SiF2CH3 on the silicon-terminated IrSi(011) surface, Miller index referred to axes b < a < c was studied in rev-vdW-DF2 (remark: some starts fell apart, so it may be short-lived), where its smallest bond length between Si of the adsorbate and Ir of the surface equals 2.30 Å, its shortest adsorbate-surface Si-Si bond length equals 2.78 Å, its smallest bond length between F of the adsorbate and Si of the surface equals 1.89 Å, its C-H bond length of the adsorbed species equals 1.10 Å, its C-Si bond length of the adsorbed species equals 1.86 Å and its d_max(Si-F) within the adsorbate equals 1.82 Å.
[CH3][N]1[SiH]2[N]([CH3])[C]12[CH3] adsorbed on Ir(111) was studied in rev-vdW-DF2 (remark: a pose with a barely broken bond is lower; some starts fell apart, so it may be short-lived), where its smallest bond length between Si of the adsorbate and Ir of the surface equals 2.30 Å, its smallest bond length between N of the adsorbate and Ir of the surface equals 2.11 Å, its smallest bond length between C of the adsorbate and Ir of the surface equals 2.20 Å, its C-H bond length of the adsorbed species equals 1.15 Å, its d_max(C-N) within the adsorbate equals 1.54 Å and its d_max(N-Si) within the adsorbate equals 1.85 Å.